When the MoO₂(acac)2/H₂O thermal ALD process for Mo on Mo(111) (doses: 10 Pa for 2 s then 100 Pa for 10 s, with 5 s purges, acac: acetylacetonate) is calculated with a mean-field microkinetic model on rev-vdW-DF2 (worse than guessing on published processes) (remark: this model missed its lab check; the precursor already loosens a ligand as it lands; the model has no sink for the precursor's carbon, so any that stays limits growth; a real surface may go on oxidising; saturation is unsure, as dense layers rebuild the surface; no growth of Mo, with solid MoO2 favoured; that may be false, as this functional puts deposition too far uphill), the net Mo growth per cycle (300 °C) is 0.00 atoms/nm² and the net Mo growth per cycle (400 °C) is 0.00 atoms/nm².
We ran a mean-field microkinetic model on r²SCAN+rVV10//rev-vdW-DF2 (worse than guessing on published processes) on thermal atomic layer deposition of MoSi₂ from MoO₂Br₂ followed by Si₂Cl₆ and then H₂ on the Mo/Si-terminated (110) surface of tetragonal MoSi₂ (doses: 10 Pa for 2 s then 100 Pa for 10 s then 100 Pa for 10 s, with 5 s purges) (remark: this model missed its lab check; some by-products' volatility is assumed; self-limited growth, with solid SiO2 favoured) and found that its net Mo growth per cycle (400 °C) is 0.41 atoms/nm² and its net Si growth per cycle (400 °C) is 0.81 atoms/nm².